{"compound": "the reaction CH3N(CH)CH2* → CH3N(CH)CH* + H* on Pt(111)", "method": "optB88-vdW//rev-vdW-DF2", "remark": "the same calculation in rev-vdW-DF2 missed its lab check", "activation barrier relative to the adsorbed reactant [eV]": 0.82}
{"compound": "Mo", "space_group": "Im-3m", "system": "unsupported (110) film with a thickness of 2.9 nm, made, slab of 13 atomic layers, ordered F adlayer (7.1 atoms/nm²) on the top surface", "method": "r2SCAN", "remark": "this method missed its lab check on elements' work functions", "work function Φ averaged over both faces [eV]": 4.87}